First-principles data

Calculations on gaseous OsI3 (name: osmium triiodide) with ωB97X-D3(BJ) yield a shortest Os-I distance (center to ligand) of 2.467 Å, a longest Os-I distance (center to ligand) of 2.507 Å, a smallest I-Os-I angle of 107 degrees and a largest I-Os-I angle of 147 degrees.